Calculated properties

Task: estimate the optB88-vdW on rev-vdW-DF2 geometries result for an ordered monolayer of the amine C18H39N (R-NH2 → RNH2*, R = octadecyl) on clean rutile GeO₂ (110) surface (remark: not checked against measurements; sensitive to the slab's thickness; a small difference, which magnifies errors).
Answer: grafting energy per additional molecule between grafting densities of 2.80 and 3.74 nm⁻² (negative = favourable) -2.7 eV

Q: What does r2SCAN+rVV10 on rev-vdW-DF2 geometries give for an ordered monolayer of the sulfonic acid C6H6O3S (R-SO3H → RSO3* + ½ H2, R = phenyl) on bare Ni(111) surface (remark: not checked against measurements; a small difference, which magnifies errors)?
A: The grafting energy per additional molecule between grafting densities of 3.21 and 3.85 nm⁻² (negative = favourable) is -2.0 eV and the grafting energy per additional molecule between grafting densities of 3.85 and 4.81 nm⁻² (negative = favourable) is -2.2 eV.

Q: What does rev-vdW-DF2 give for an ordered monolayer of the alcohol C8H18O (R-OH → RO* + H*, R = octyl, H* on a surface anion) on bare β-Ga₂O₃(010) (remark: not checked against measurements; the uncoated surface has a lower, rebuilt form; a small difference, which magnifies errors; at one density or more, includes a rearrangement of the surface)?
A: The grafting energy per additional molecule between grafting densities of 1.46 and 2.91 nm⁻² (negative = favourable) is -1.9 eV and the grafting energy per additional molecule between grafting densities of 2.91 and 4.37 nm⁻² (negative = favourable) is -2.1 eV.

Q: What does rev-vdW-DF2 give for an ordered monolayer of the phosphonic acid C18H39O3P (R-PO(OH)2 → RPO3H* + ½ H2, R = octadecyl) on bare Ir(111) surface (remark: not checked against measurements; a thicker slab probably binds a little more strongly; a small difference, which magnifies errors; at one density or more, a proton has passed between the heads, so the equation gives their average form)?
A: The grafting energy per additional molecule between grafting densities of 3.93 and 4.49 nm⁻² (negative = favourable) is -1.8 eV and the grafting energy per additional molecule between grafting densities of 4.49 and 5.24 nm⁻² (negative = favourable) is -2.3 eV.

Task: estimate the optB88-vdW on rev-vdW-DF2 geometries result for an ordered monolayer of the phosphonic acid C12H24F3O3P (R-PO(OH)2 → RPO3H* + H*, R = 12,12,12-trifluorododecyl, H* on a surface anion) on pristine (101) face of TiO₂ in the anatase structure (remark: not checked against measurements; a small difference, which magnifies errors; at one density or more, protons moved, so the layer isn't quite the equation's product).
Answer: grafting energy per additional molecule between grafting densities of 3.45 and 3.88 nm⁻² (negative = favourable) -3.1 eV

Q: What does optB88-vdW on rev-vdW-DF2 geometries give for an ordered monolayer of the sulfonic acid C6H6O3S (R-SO3H → RSO3* + ½ H2, R = phenyl) on pristine RuAl(110) (remark: not checked against measurements; r2SCAN+rVV10's magnetism here may be an artefact; a small difference, which magnifies errors; at one density or more, a ring has leant over, and binds through its carbons)?
A: The grafting energy per additional molecule between grafting densities of 3.19 and 3.99 nm⁻² (negative = favourable) is -2.7 eV.

Task: estimate the rev-vdW-DF2 result for an ordered monolayer of C6H6O (R-OH → RO* + H*, R = phenyl, H* on a surface anion) on bare monoclinic ZrO2(-111) (remark: not checked against measurements; a small difference, which magnifies errors).
Answer: grafting energy per additional molecule between grafting densities of 2.25 and 4.51 nm⁻² (negative = favourable) -1.0 eV

Task: estimate the rev-vdW-DF2 result for an ordered monolayer of the amine C10H6F17N (R-NH2 → RNH2*, R = 1H,1H,2H,2H-perfluorodecyl) on bare CoSi2(111), ending in a Si-Co-Si trilayer (remark: not checked against measurements; a small difference, which magnifies errors).
Answer: grafting energy per additional molecule between grafting densities of 2.34 and 2.73 nm⁻² (negative = favourable) -1.2 eV and grafting energy per additional molecule between grafting densities of 2.73 and 3.28 nm⁻² (negative = favourable) -0.5 eV

Task: estimate the rev-vdW-DF2 result for an ordered monolayer of the sulfonic acid C10H5F17O3S (R-SO3H → RSO3* + ½ H2, R = 1H,1H,2H,2H-perfluorodecyl) on bare Au(111) surface (remark: not checked against measurements; without the herringbone reconstruction; a small difference, which magnifies errors).
Answer: grafting energy per additional molecule between grafting densities of 2.29 and 2.75 nm⁻² (negative = favourable) -1.5 eV and grafting energy per additional molecule between grafting densities of 2.75 and 3.43 nm⁻² (negative = favourable) -1.1 eV

Q: What does rev-vdW-DF2 give for an ordered monolayer of the carboxylic acid C12H24O3 (R-COOH → RCOO* + H*, R = 11-hydroxyundecyl, H* on a surface anion) on clean monoclinic HfO₂(001) (remark: not checked against measurements; the surface may rebuild to a lower form; a small difference, which magnifies errors; at one density or more, includes a rearrangement of the surface)?
A: The grafting energy per additional molecule between grafting densities of 2.53 and 3.79 nm⁻² (negative = favourable) is -3.1 eV.

Q: What does BEEF-vdW on rev-vdW-DF2 geometries give for an ordered monolayer of the alkyne C14H26 (R-C≡CH → RCC* + ½ H2, R = dodecyl) on bare Ag(111) surface (remark: not checked against measurements; a small difference, which magnifies errors)?
A: The grafting energy per additional molecule between grafting densities of 3.97 and 4.63 nm⁻² (negative = favourable) is -0.6 eV and the grafting energy per additional molecule between grafting densities of 4.63 and 5.56 nm⁻² (negative = favourable) is -0.5 eV.

Task: estimate the r2SCAN+rVV10 on rev-vdW-DF2 geometries result for an ordered monolayer of the carboxylic acid C7H6O2 (R-COOH → RCOO* + ½ H2, R = phenyl) on bare θ-TaN(0001), ending in Ta (remark: not checked against measurements; the uncoated surface has a lower, rebuilt form; a small difference, which magnifies errors; at one density or more, a carboxylate has bent over, and binds through its carbon too; at one density or more, a ring has leant over, and binds through its carbons).
Answer: grafting energy per additional molecule between grafting densities of 3.36 and 3.84 nm⁻² (negative = favourable) -3.3 eV

Q: What does rev-vdW-DF2 give for an ordered monolayer of the carboxylic acid C3H6O2 (R-COOH → RCOO* + ½ H2, R = ethyl) on bare Rh(111) surface (remark: not checked against measurements; a small difference, which magnifies errors)?
A: The grafting energy per additional molecule between grafting densities of 4.02 and 4.60 nm⁻² (negative = favourable) is -1.1 eV and the grafting energy per additional molecule between grafting densities of 4.60 and 5.36 nm⁻² (negative = favourable) is -0.8 eV.

Q: What does rev-vdW-DF2 give for an ordered monolayer of the thiol C6H6S (R-SH → RS* + ½ H2, R = phenyl) on bare Nb(110) surface (remark: not checked against measurements; a small difference, which magnifies errors)?
A: The grafting energy per additional molecule between grafting densities of 4.34 and 5.21 nm⁻² (negative = favourable) is -1.7 eV.

Task: estimate the BEEF-vdW on rev-vdW-DF2 geometries result for an ordered monolayer of the carboxylic acid C19H38O2 (R-COOH → RCOO* + ½ H2, R = octadecyl) on bare β-Mo2N(001) (remark: not checked against measurements; r2SCAN+rVV10's magnetism here may be an artefact; the uncoated surface has a lower, rebuilt form; a small difference, which magnifies errors).
Answer: grafting energy per additional molecule between grafting densities of 3.69 and 5.54 nm⁻² (negative = favourable) -2.3 eV

Task: estimate the r2SCAN+rVV10 on rev-vdW-DF2 geometries result for an ordered monolayer of the amine C12H27N (R-NH2 → RNH2*, R = dodecyl) on pristine NiAl(110) (remark: not checked against measurements; a small difference, which magnifies errors).
Answer: grafting energy per additional molecule between grafting densities of 3.46 and 4.33 nm⁻² (negative = favourable) -1.3 eV

Q: What does rev-vdW-DF2 give for an ordered monolayer of the phosphonic acid C8H19O3P (R-PO(OH)2 → RPO3H* + H*, R = octyl, H* on a surface anion) on pristine MgO(100) (remark: not checked against measurements; a small difference, which magnifies errors; at one density or more, protons moved, so the layer isn't quite the equation's product; at one density or more, the molecules pull a cation off the surface, and may etch it)?
A: The grafting energy per additional molecule between grafting densities of 3.79 and 4.55 nm⁻² (negative = favourable) is -5.0 eV.

Task: estimate the rev-vdW-DF2 result for an ordered monolayer of the phosphonic acid C6H6F9O3P (R-PO(OH)2 → RPO3H* + H*, R = 1H,1H,2H,2H-perfluorohexyl, H* on a surface anion) on bare AlN(10-10) (remark: not checked against measurements; a small difference, which magnifies errors; at one density or more, protons moved, so the layer isn't quite the equation's product).
Answer: grafting energy per additional molecule between grafting densities of 2.16 and 2.59 nm⁻² (negative = favourable) -6.0 eV and grafting energy per additional molecule between grafting densities of 2.59 and 3.24 nm⁻² (negative = favourable) -7.6 eV

Q: What does BEEF-vdW on rev-vdW-DF2 geometries give for an ordered monolayer of the alcohol C10H5F17O (R-OH → RO* + H*, R = 1H,1H,2H,2H-perfluorodecyl, H* on a surface anion) on bare hexagonal La2O3(0001) (remark: not checked against measurements; a small difference, which magnifies errors; at one density or more, includes a rearrangement of the surface)?
A: The grafting energy per additional molecule between grafting densities of 2.49 and 2.99 nm⁻² (negative = favourable) is -3.1 eV and the grafting energy per additional molecule between grafting densities of 2.99 and 3.74 nm⁻² (negative = favourable) is -2.1 eV.

Task: estimate the rev-vdW-DF2 result for an ordered monolayer of the phosphonic acid C12H11O3P (R-PO(OH)2 → RPO3H* + ½ H2, R = biphenyl-4-yl) on bare Pt(111) (remark: not checked against measurements; a small difference, which magnifies errors; at one density or more, includes a rearrangement of the surface).
Answer: grafting energy per additional molecule between grafting densities of 4.28 and 5.00 nm⁻² (negative = favourable) -1.0 eV

Task: estimate the optB88-vdW on rev-vdW-DF2 geometries result for an ordered monolayer of C6H6O (R-OH → RO* + H*, R = phenyl, H* on a surface anion) on bare tetragonal SrTiO3(001), TiO2-ended (remark: not checked against measurements; a small difference, which magnifies errors).
Answer: grafting energy per additional molecule between grafting densities of 2.20 and 3.30 nm⁻² (negative = favourable) -1.6 eV and grafting energy per additional molecule between grafting densities of 3.30 and 4.95 nm⁻² (negative = favourable) -1.7 eV

Task: estimate the BEEF-vdW on rev-vdW-DF2 geometries result for an ordered monolayer of the carboxylic acid C12H25NO2 (R-COOH → RCOO* + ½ H2, R = 11-aminoundecyl) on bare Co(0001) (remark: not checked against measurements; a small difference, which magnifies errors).
Answer: grafting energy per additional molecule between grafting densities of 3.81 and 4.76 nm⁻² (negative = favourable) -1.3 eV and grafting energy per additional molecule between grafting densities of 4.76 and 5.44 nm⁻² (negative = favourable) -0.1 eV

Task: estimate the optB88-vdW on rev-vdW-DF2 geometries result for an ordered monolayer of the alcohol C4H10O (R-OH → RO* + H*, R = butyl, H* on a surface anion) on clean rutile SnO₂ (110) surface (remark: not checked against measurements; sensitive to the slab's thickness; a small difference, which magnifies errors; at one density or more, protons moved, so the layer isn't quite the equation's product).
Answer: grafting energy per additional molecule between grafting densities of 3.11 and 4.66 nm⁻² (negative = favourable) -1.3 eV

Task: estimate the BEEF-vdW on rev-vdW-DF2 geometries result for an ordered monolayer of the thiol C10H5F17S (R-SH → RS* + ½ H2, R = 1H,1H,2H,2H-perfluorodecyl) on bare Cu(110) surface (remark: not checked against measurements; without the metal adatoms that real thiolates bind; a thicker slab binds a little more weakly; a small difference, which magnifies errors).
Answer: grafting energy per additional molecule between grafting densities of 2.79 and 3.19 nm⁻² (negative = favourable) -1.9 eV and grafting energy per additional molecule between grafting densities of 3.19 and 3.72 nm⁻² (negative = favourable) -2.3 eV

Q: What does r2SCAN+rVV10 on rev-vdW-DF2 geometries give for an ordered monolayer of the aminosilane C16H37NSi (O-H* + R-SiMe2(NMe2) → O-SiMe2R* + HNMe2, R = dodecyl) on 4H-SiC(0001) surface with 1 ML OH (one per outermost Si atom) (remark: not checked against measurements; on the hexagonally stacked one of this polytype's two terraces; a small difference, which magnifies errors)?
A: The grafting energy per additional molecule between grafting densities of 2.04 and 2.44 nm⁻² (negative = favourable) is 0.1 eV.

Task: estimate the r2SCAN+rVV10 on rev-vdW-DF2 geometries result for an ordered monolayer of the alcohol C12H26O (R-OH → RO* + H*, R = dodecyl, H* on a surface anion) on bare α-Al2O3(1-102) (remark: not checked against measurements; a small difference, which magnifies errors).
Answer: grafting energy per additional molecule between grafting densities of 2.74 and 4.11 nm⁻² (negative = favourable) -3.3 eV

Q: What does BEEF-vdW on rev-vdW-DF2 geometries give for an ordered monolayer of the alkene C8H8 (C-H* + R-CH=CH2 → C-CH2CH2R*, R = phenyl) on diamond(111), with one H on each top C atom (remark: not checked against measurements; a small difference, which magnifies errors)?
A: The grafting energy per additional molecule between grafting densities of 3.65 and 4.56 nm⁻² (negative = favourable) is -0.3 eV and the grafting energy per additional molecule between grafting densities of 4.56 and 5.21 nm⁻² (negative = favourable) is 4.3 eV.

Q: What does optB88-vdW on rev-vdW-DF2 geometries give for an ordered monolayer of the thiol C6H6S (R-SH → RS* + ½ H2, R = phenyl) on bare Ru(0001) surface (remark: not checked against measurements; a small difference, which magnifies errors; at one density or more, a ring has leant over, and binds through its carbons)?
A: The grafting energy per additional molecule between grafting densities of 3.97 and 4.54 nm⁻² (negative = favourable) is -2.0 eV.

Q: What does optB88-vdW on rev-vdW-DF2 geometries give for an ordered monolayer of the sulfonic acid C4H10O3S (R-SO3H → RSO3* + H*, R = butyl, H* on a surface anion) on pristine RuO₂(110) (remark: not checked against measurements; r2SCAN+rVV10's magnetism here may be an artefact; a small difference, which magnifies errors; at one density or more, not every molecule is bonded to the surface; at one density or more, without spin, though the layer may be magnetic)?
A: The grafting energy per additional molecule between grafting densities of 3.40 and 5.10 nm⁻² (negative = favourable) is -1.0 eV.

Task: estimate the optB88-vdW on rev-vdW-DF2 geometries result for an ordered monolayer of the alkene C10H20 (Ge-H* + R-CH=CH2 → Ge-CH2CH2R*, R = octyl) on Ge(111), with one H on each top Ge atom (remark: not checked against measurements; a small difference, which magnifies errors).
Answer: grafting energy per additional molecule between grafting densities of 3.61 and 4.81 nm⁻² (negative = favourable) -2.4 eV

Task: estimate the r2SCAN+rVV10 on rev-vdW-DF2 geometries result for an ordered monolayer of the carboxylic acid C8H8O2 (R-COOH → RCOO* + ½ H2, R = benzyl) on bare W(110) surface (remark: not checked against measurements; a small difference, which magnifies errors; at one density or more, a carboxylate has bent over, and binds through its carbon too).
Answer: grafting energy per additional molecule between grafting densities of 4.04 and 4.72 nm⁻² (negative = favourable) -3.0 eV

Task: estimate the r2SCAN+rVV10 on rev-vdW-DF2 geometries result for an ordered monolayer of the sulfonic acid C6H6O3S (R-SO3H → RSO3* + ½ H2, R = phenyl) on pristine TiN(100) (remark: not checked against measurements; a small difference, which magnifies errors).
Answer: grafting energy per additional molecule between grafting densities of 3.20 and 3.74 nm⁻² (negative = favourable) -2.1 eV and grafting energy per additional molecule between grafting densities of 3.74 and 4.48 nm⁻² (negative = favourable) -2.5 eV